| compound | case | theory | remark | lg of the substrate-to-substrate uptake rate ratio, W(110) divided by SiO2, T = 150 °C | lg of the substrate-to-substrate uptake rate ratio, W(110) divided by SiO2, T = 250 °C |
|---|---|---|---|---|---|
| bare W(110) versus amorphous SiO2 with 4.1 OH per nm² | initial uptake of (cyclopentadienyl)trimethoxohafnium after the inhibitor (dimethylamino)trimethylsilane (100 Pa; a layer with a one-molecule gap in each cell wherever it stays), precursor at 10 Pa | transition-state theory on r2SCAN+rVV10 (no better than guessing on published processes) | this method missed its lab check on sticking probabilities; first steps on ideal surfaces, not a film's selectivity; one patch of a glass that a learned potential made; the slab has a lower form; this approach missed its lab check on selectivity; uptake on SiO2 is rough; uptake on W(110) may be too high | 1.6 | 3.0 |